Computed values

Within MS-PBEl, the (0001) surface of Cu3In (P63/mmc) (4.3 Å film) is found to have a calculated band gap of 0.00 eV.
Within MACE-MPA-0 (machine-learned potential), a (001) slab of Fe2IrRh6 (C2/m, no. 12) (film thickness 19.3 Å) is found to have an E_surf of 2.08 J m⁻².
Within MS0, Mg substituting for In in Au6In (P4/mmm) (1 in 4) (remark: doubtful: it includes the strain energy of another functional's geometry) is found to have a substitution energy E_sub of -1.38 eV.
LuY2Co9 (R-3m, no. 166) was studied in N12, where its electronic DOS in a window of about ±0.4 eV centered on the Fermi energy equals 1.379 states/eV per atom, its spin polarisation in the vicinity of the Fermi level equals -53.40 % and its maximum spin magnetic moment on a single atom equals 1.348 μ_B.
Within DFT-r2SCAN, the neutral Si_i defect in SnSi2As4 (P-42m, no. 111) (28-atom cell, μ_i = μ_i(pure element)) is found to have a formation enthalpy of 2.24 eV.
Fe2ZrO5 (Cmcm, no. 63) was studied in OFR2, where its maximum spin magnetic moment on a single atom equals 3.928 μ_B.
Within SOGGA11, Sr9Al8SnSi18 (P1, no. 1) (middle one of the dopant pairs) is found to have an electronic DOS in a window of about ±0.4 eV centered on the Fermi energy of 0.220 states/eV per atom.
The P_Se defect (site 2 of 5) in a sheet of W2Mo3Se10 (1 out of 20) was studied in DFT-PBEsol, where its net spin magnetisation per cell equals 0.981 μ_B.
Within DFT-PBEsol, CaPd4In2 (P42/mnm, no. 136) (remark: without LO-TO splitting) is found to have a highest optical phonon frequency at Γ of 217 1/cm.
The neutral Mg_Te defect (site 4 of 6) in Mg3HgZn2Te6 (P3m1, no. 156) (36-atom cell, μ_i = μ_i(pure element)) was studied in N12 (remark: doubtful), where its formation enthalpy equals 4.77 eV.
The Fe_Pt defect in Y2Pt2Sn (P4/mbm, no. 127) (1 out of 12) was studied in DFT-PBEsol, where its lattice parameter along the a axis equals 7.592 Å, its c equals 3.696 Å, its avg. dopant–NN distance (9 neighbors) equals 2.870 Å and its change in cell volume per atom equals -0.396 %.
Within DFT-HSE06, a neutral Nb vacancy (site 3 of 3) in Nb10Si6C (P-31m) (34-atom cell) is found to have an electronic DOS in a window of about ±0.4 eV centered on the Fermi energy of 0.356 states/eV per atom.